r2SCAN gives orthorhombic Zn2GaO2N (Cmc21) a mass density of 5.83 g/cm3, an E_hull (compound itself excluded from the hull) of 18 meV/atom and an E_coh of 4.01 eV per atom.
r2SCAN gives triclinic Sc4Al4O11 (P1) a mass density of 4.16 g/cm3, an E_hull (compound itself excluded from the hull) of 93 meV/atom and an E_coh of 6.64 eV per atom.